Calculated properties

PBEsol run on CaAu2Al in R-3m finished: direction-averaged resistivity scaling figure of merit (ρ_0λ) = 10.26 10⁻¹⁶ Ω m², in-plane ρλ product = 8.662 10⁻¹⁶ Ω m², c-axis resistivity–mean free path product = 16.25 10⁻¹⁶ Ω m², Poisson's ratio (Voigt–Reuss–Hill average) = 0.299, longitudinal sound speed in the polycrystalline material = 3.304 km s⁻¹, polycrystalline shear wave velocity = 1.770 km s⁻¹
vdW-DF2 run on Sn3S5Se in R3 finished: hole effective mass m_h* harmonically averaged over directions = 0.823 m_e
r²SCAN run on Cd4SeS3 in Amm2 finished: theoretical density = 4.710 g/cm^3, average nearest-neighbor distance = 2.541 Å, a-axis length = 4.239 Å, b lattice parameter = 10.11 Å, c-axis length = 10.28 Å, average distance from S to its 4 nearest neighbors = 2.557 Å
HSE06 run on PtCoSi in F-43m finished: ΔE_f = -0.44 eV per atom
PBEsol run on CsGeAs in P3m1 finished: volume = 30.1 Å³/atom
HSE06 run on Au2CdSiS3Te in Cm finished: average distance from the Au site to its 4 nearest neighbors = 2.717 Å
r²SCAN run on PtBiTe in Pmn2_1, +1.6% axial strain in the [001] direction finished: calculated band gap E_g = 0.00 eV; vs measured: unstrained PtBiTe (pyrite type): band gap 0 eV (a metal, no gap)
HSE06 run on Sc2PbSnO6 in R3, +3% (0001) biaxial strain finished: a-axis length = 5.697 Å, c-axis length = 14.37 Å, theoretical density = 6.314 g/cm^3, average nearest-neighbor distance = 2.123 Å, minimum first-shell coordination distance d_min of Sn = 2.094 Å, maximum first-shell Sn–neighbour separation r_max = 2.131 Å
r²SCAN run on BaSrCa2S4 in Cmmm finished: ΔE_f = -2.39 eV per atom
HSE06 run on InGaAsBi in P3m1 finished: G_Hill = 26.81 GPa, polycrystalline Young's modulus (Hill) = 68.11 GPa, c11 = 88.76 GPa, c12 = 34.88 GPa, c13 = 22.71 GPa, c33 = 106.5 GPa
PBEsol run on LaMgAg2In2 in P-3m1 finished: ρ(300 K) = 38.5 uOhm cm
HSE06 run on Sr2MnSnO6 in I4/m, -1.2% (001) biaxial strain (remark: without LO-TO splitting) finished: ω_max(Γ) = 815 cm^-1
HSEsol run on Pt3TeSSe4 in P3m1, under biaxial strain of +2% in the (0001) plane, other dimensions fixed finished: average DOS within approximately ±0.2 eV of the Fermi level = 0.136 states/eV per atom
PBEsol run on BaCaW2O8 in I-4 finished: incompressibility = 70 GPa
PET-MAD-S 1.6 (machine-learned potential) run on MgPdInSn in P3m1 finished: volume = 23.0 Å³/atom
r²SCAN run on Sn4S7Se in R3m finished: calculated minimum direct energy gap = 1.293 eV
PBEsol run on Pb3Sn2HgTe6 in C2/m (remark: without LO-TO splitting) finished: ω_max(Γ) = 112 cm^-1
SevenNet-0 (machine-learned potential) run on TaVIr6Al4 in I4/mmm, +2.4% uniaxial strain along [001], other dimensions held finished: lowest optical-branch frequency at the BZ center (negative for an imaginary mode) = 18.95 cm^-1
HSE06 run on anti-CdI2-type dititanium oxide in P-3m1 finished: average DOS within approximately ±0.2 eV of the Fermi level = 0.244 states/eV per atom, mean magnitude of the group velocity on the Fermi surface = 5.405 10⁵ m/s
LDA run on chalcopyrite magnesium silicon arsenide (remark: doubtful: it includes the strain energy of another functional's geometry) finished: ΔE_f = -0.30 eV per atom
AM05 run on PdPbF6 in R-3 finished: hole effective mass m_h* harmonically averaged over directions = 2.469 m_e
r²SCAN run on BaSr2As2 in P-3m1 (remark: doubtful: the cell and its end members may not have kept one structure) finished: formation energy referenced to the P-3m1 phases of Sr3As2 and Ba3As2 = -31.07 meV atom⁻¹
rVV10 run on Ti2SnS3Se3 in P3m1 finished: average DOS within approximately ±0.2 eV of the Fermi level = 0.205 states/eV per atom, G_Hill = 21.84 GPa, polycrystalline Young's modulus (Hill) = 54.96 GPa, c11 = 114.5 GPa, c12 = 29.71 GPa, c13 = 15.70 GPa
HISS run on AgZr3 in I4/mmm, fixed MgZr3 cell finished: calculated band gap E_g = 0.00 eV
r²SCAN run on Li3ScBi2 in P-3m1 finished: incompressibility = 43 GPa
LDA (VWN) run on NiCo2Sn2 in P3m1 finished: average DOS within approximately ±0.2 eV of the Fermi level = 0.986 states/eV per atom
PBEsol run on SrMg2PtZn in I4mm finished: ρ(300 K) = 14.4 uOhm cm
PBEsol run on SrTaNO2 in P4mm finished: incompressibility = 156 GPa
SevenNet-l3i5 (machine-learned potential) run on RbCrS2 in R3m, -2% (10-10) biaxial strain (remark: without LO-TO splitting) finished: ω_max(Γ) = 300 cm^-1
PBEsol run on HfCu3S4 in I-42m finished: volume = 18.7 Å³/atom
HSE06 run on Ti2Mo2C3N in Cmmm finished: ΔE_f = -0.63 eV per atom
HSE06 run on Ba8Ge2AsP in I4/mmm finished: calculated band gap E_g = 0.00 eV